[DFT (r2SCAN)] Hf4TaC5 (I4/m), neutral Ta-on-Hf antisite, 30-atom cell, from the pure elements: formation enthalpy = 0.8 eV
[hybrid DFT (HSE06)] wurtzite indium mononitride, (11-20) facet, 9.0-Å-thick slab: EA = 4.8 eV [measured: InN (P63mc): electron affinity = 5.8 eV (approximate)]
[DFT (r2SCAN)] trigonal tellurium, (0001) facet, 7.9-Å-thick slab: workfunction = 5.1 eV [measured: Te (A8, P3121): work function = 4.73 eV (thermionic)]
[HSE06@PBE] AlBN2 (Cm), (010) surface, 8.2 Å film: EA = 2.4 eV
[hybrid DFT (HSE06)] AlScGa6In4N12 (Cm): calculated energy band gap = 1.7 eV
[DFT-PBEsol] ordered Mg0.25Cd0.5Zn0.25S (Amm2): electron effective mass = 0.18 m_e
[DFT-PBE] YGa2, (11-20) film, about 8 Å thick: workfunction = 4.3 eV
[DFT (LDA)] CuPt-ordered Ga0.5Al0.5As, (11-20) facet, 6.0-Å-thick slab: EA = 5.1 eV
[DFT-PBE] Co2PdPt (Pmmm), (110) facet, 8.7-Å-thick slab: mean nearest-neighbour distance = 2.540 Å, film thickness (nucleus to nucleus) = 6.668 Å, separation of the closest pair of atoms = 2.456 Å
[DFT-PBE] manganese monoarsenide (Pnma), (100) facet, 8.1-Å-thick slab: workfunction = 4.8 eV
[DFT-PBE] scandium orthoniobate (Pc): electron effective mass = 2.10 m_e
[DFT (r2SCAN)] ordered WS1.2Se0.8 (Cm), two-dimensional (2D) nanosheet, thickness of 2 layers: calculated energy band gap = 1.5 eV
[DFT-PBE] NiSi (Pmmn): DOS within ~0.2 eV of E_F = 0.272 states/eV per atom, ⟨v_F⟩ = 5.845 10⁵ m/s
[DFT-PBE] GeSb2Se2Te2, neutral Sb-on-Ge antisite in a sheet, 28-atom cell (remark: doubtful): workfunction = 4.0 eV
[SevenNet-0 (machine-learned potential)] Pb3Hf2TiO9 (Cm): mean atomic volume = 14 A^3/atom
[TPSS] ordered TiSi0.5Ge0.5 (Pmma): DOS within ~0.4 eV of E_F = 0.646 states/eV per atom
[PBE+D3] InBAs2 (P3m1): DOS within ~0.4 eV of E_F = 0.179 states/eV per atom
[DFT-PBEsol] ZrHf5CN5 (P1), phosphorus at the carbon position (P_C), on 1 of 4 sublattice sites: a = 3.225 Å, length of lattice vector b = 5.580 Å, cell parameter along the c axis = 8.525 Å, average distance from the impurity site to the 6 nearest atoms = 2.424 Å, volumetric strain based on volume per atom = 1.796 %
[DFT-PBEsol] costibite cobalt sulfoantimonide (Pmn21), (100) facet, 9.1-Å-thick slab: workfunction = 4.8 eV
[DFT-PBE] HfZrN2 (P-6m2) (remark: doubtful: it includes the strain energy of another functional's geometry): heat of formation = -1.7 eV atom⁻¹
[DFT (r2SCAN)] S-Al2CuMg, neutral aluminum vacancy defect (Vac_Al), supercell size: 32 atoms: mean radial displacement of the defect's first coordination shell (positive outward) = -0.028 Å, greatest distance moved by any host atom = 0.168 Å
[optB88-vdW] InNiPdSb (Pmn21), (100) facet, 5.5-Å-thick slab: calculated energy band gap = 0.0 eV
[LAK] GeSi3C3Sn (P3m1), neutral silicon vacancy defect (Vac_Si) (next to 4 C), relative to the pure elements, supercell of 32 atoms (remark: doubtful: it includes the strain energy of another functional's geometry): formation enthalpy = 3.8 eV
[DFT-PBE] RuNaO2 (R-3m), (11-20) facet, 4.7-Å-thick slab: workfunction = 2.9 eV